Simulation summary

formula, symmetry, method, result
IrRuSc2, "Fm-3m, #225", TPSS, density of states within about 0.2 eV of the Fermi level 0.439 states/eV per atom; mean Fermi velocity 7.646 10⁵ m/s
GaSc3N, "Pm-3m, #221", PBEsol, density of states within about 0.2 eV of the Fermi level 0.427 states/eV per atom; shear modulus (Hill average) 93.45 GPa; Young's modulus (Hill average) 222.6 GPa; elastic constant C11 260.7 GPa; elastic constant C12 49.62 GPa; elastic constant C44 86.16 GPa